Calculated properties

Crystal & System & Method & Result \\
\hline
gaseous Hf(Si(OSiH3)3)(CH3O)2Cp & - & ωB97X-D3(BJ) & molecular dipole moment 4.64 D \\
an isolated pair of neutral Y and Pb atoms & lowest electronic state found, positive if the Pb end is positive & scalar-relativistic r2SCAN & dipole moment with the atoms 0.35 Å apart -3.59 D; dipole moment with the atoms 0.4 Å apart -3.40 D; dipole moment with the atoms 0.45 Å apart -1.11 D; dipole moment with the atoms 0.5 Å apart -1.97 D; dipole moment with the atoms 0.6 Å apart -5.02 D; dipole moment with the atoms 0.7 Å apart -5.66 D \\
gaseous NbH(N(CH3)2)4 & - & ωB97X-D3(BJ) & molecular dipole moment 1.85 D \\
gaseous BCl2Br & - & PBE0-D3(BJ) & dipole moment μ 0.03 D; HOMO level -8.65 eV; theoretical HOMO–LUMO gap 6.77 eV; zero-point energy (ZPE) 18.8 kJ/mol; standard molar entropy at 298 K 310 J/(mol K); harmonic frequency of the strongest IR band 893 cm⁻¹ \\
isolated C⁰–Lu⁰ atom pair & lowest-lying state found, taken as positive with the positive pole at Lu & scalar-relativistic r2SCAN & dipole moment with the atoms 1.1 Å apart 2.39 D; dipole moment with the atoms 1.2 Å apart 1.93 D; dipole moment with the atoms 1.3 Å apart 2.93 D; dipole moment with the atoms 1.4 Å apart 3.46 D; dipole moment with the atoms 1.5 Å apart 4.01 D; dipole moment with the atoms 1.6 Å apart 4.64 D \\
gaseous Ag(C8H23Si3)(C11H20N2) (C8H23Si3 has SMILES CC[Si-]([Si](C)(C)C)[Si](C)(C)C, C11H20N2 has SMILES CC(C)(C)n1[c-][n+](C(C)(C)C)cc1) & from the crystal with space group P-1, 2 formula units per primitive cell & rev-vdW-DF2 & molecular dipole moment 9.31 D; harmonic frequency of the softest vibrational mode 7 cm⁻¹; mean Ag–C bond distance 2.157 Å; mean Ag–Si bond distance 2.402 Å \\
isolated Li⁰–As⁰ atom pair & lowest-lying state found, taken as positive with the positive pole at As & scalar-relativistic r2SCAN & dipole moment with the atoms 1.4 Å apart -2.13 D; dipole moment with the atoms 1.5 Å apart -3.72 D; dipole moment with the atoms 1.6 Å apart -3.98 D; dipole moment with the atoms 1.8 Å apart -4.56 D; dipole moment with the atoms 2 Å apart -5.91 D \\
gaseous Zr(NMe2)4(SMe2) & - & PBE0-D3(BJ) & dipole moment μ 2.98 D; HOMO level -5.19 eV; theoretical HOMO–LUMO gap 4.84 eV; zero-point energy (ZPE) 1054.5 kJ/mol; standard molar entropy at 298 K 730 J/(mol K); harmonic frequency of the strongest IR band 2949 cm⁻¹ \\